Formula  Space group  Method  Result
BeScSi  P6₃/mmc  DFT (PBEsol)  ωln 30.8 meV; clean-limit London penetration depth 48 nm; intrinsic coherence length ξ0 3007 nm; product λ⟨ω²⟩ of EPC constant and mean square phonon frequency 506 meV²
ZnTcRe  P3̄m1  DFT (PBEsol)  ωln 18.2 meV; clean-limit London penetration depth 48 nm; intrinsic coherence length ξ0 230 nm; superconducting gap variation over the Fermi surface 59 %; product λ⟨ω²⟩ of EPC constant and mean square phonon frequency 216 meV²
Sc₄TbS₅  R3̄m  DFT (PBEsol)  ωln 17.3 meV; clean-limit London penetration depth 41 nm; intrinsic coherence length ξ0 112 nm; superconducting gap variation over the Fermi surface 51 %; product λ⟨ω²⟩ of EPC constant and mean square phonon frequency 305 meV²
D019 Rh₃Mo  -  DFT (PBEsol)  ωln 22.2 meV; clean-limit London penetration depth 48 nm; intrinsic coherence length ξ0 622 nm; product λ⟨ω²⟩ of EPC constant and mean square phonon frequency 231 meV²
rock-salt BiY  Fm3̄m  DFT (PBEsol)  ωln 12.2 meV; product λ⟨ω²⟩ of EPC constant and mean square phonon frequency 26 meV²
SrAuGe3  I4mm  DFT (PBEsol)  ωln 10.7 meV; clean-limit London penetration depth 48 nm; intrinsic coherence length ξ0 1155 nm; product λ⟨ω²⟩ of EPC constant and mean square phonon frequency 104 meV²
AlZn₃  Pm3̄m  DFT (PBEsol)  ωln 13.3 meV; clean-limit London penetration depth 21 nm; intrinsic coherence length ξ0 1958 nm; product λ⟨ω²⟩ of EPC constant and mean square phonon frequency 158 meV²
Au₂SrGe₂  I4/mmm  DFT (PBEsol)  ωln 5.2 meV; clean-limit London penetration depth 46 nm; intrinsic coherence length ξ0 486 nm; superconducting gap variation over the Fermi surface 49 %; product λ⟨ω²⟩ of EPC constant and mean square phonon frequency 75 meV²
HgBa₂  I4/mmm  DFT (PBEsol)  ωln 6.1 meV; clean-limit London penetration depth 65 nm; intrinsic coherence length ξ0 1568 nm; product λ⟨ω²⟩ of EPC constant and mean square phonon frequency 22 meV²
Zr6RuBiSe  P-6  r2SCAN meta-GGA  ωln 12.9 meV; London magnetic penetration depth of the defect-free crystal from r2SCAN 78 nm; clean-limit coherence length (r2SCAN) 124 nm; Fermi-surface variation of the superconducting energy gap Δ calculated with r2SCAN 41 %; r2SCAN product λ⟨ω²⟩ of EPC constant and mean square phonon frequency 142 meV²
CuBe2  Fd-3m  DFT (PBEsol)  ωln 37.7 meV; product λ⟨ω²⟩ of EPC constant and mean square phonon frequency 428 meV²
NaCl-type BiSc  -  DFT (PBEsol)  ωln 14.1 meV; product λ⟨ω²⟩ of EPC constant and mean square phonon frequency 43 meV²